## H-terminated Si(001)-(2×1), neutral Ga atom on Si's site, 2.36 nm² cell
r²SCAN+rVV10 results
remark: this method missed its lab check; a state is metallic, and so sensitive to the k-mesh
segregation energy from the ninth atomic layer to the top atomic layer (negative if favourable): 0.18 eV
segregation energy from the ninth atomic layer to the second atomic layer (negative if favourable): 0.09 eV
segregation energy from the ninth atomic layer to the third atomic layer (between the dimer rows) (negative if favourable): -0.12 eV
segregation energy from the ninth atomic layer to the third atomic layer (under a dimer row) (negative if favourable): 0.21 eV
segregation energy from the ninth atomic layer to the fourth atomic layer (between the dimer rows) (negative if favourable): -0.06 eV
segregation energy from the ninth atomic layer to the fourth atomic layer (under a dimer row) (negative if favourable): 0.15 eV